Computed values

When Lu2ZrInO (P4/mmm) is calculated with MACE-MPA-0 (machine-learned potential), the lowest optical phonon at the zone centre (negative if imaginary) is 69.69 cm⁻¹.